Computed values

Q: What does DFT-LDA give for AgCo$_{2}$Zr$_{2}$ in #127?
A: The DOS within ~0.2 eV of E$_{F}$ is 0.910 states/eV per atom.

Task: estimate the PET-OMAD-S (machine-learned potential) result for Al$_{4}$Ag$_{5}$ in #71 (biaxial ε$_{∥}$ = -1.2%, (010) plane).
Answer: atomic volume 16.0 A^3/atom

Task: estimate the rSCAN result for A15 Nb$_{3}$Si.
Answer: DOS within ~0.2 eV of E$_{F}$ 1.303 states/eV per atom

Task: estimate the DFT (r2SCAN) result for Cr$_{2}$O in #60 (same cell size and shape as Cr$_{2}$N).
Answer: bulk modulus K 300 GPa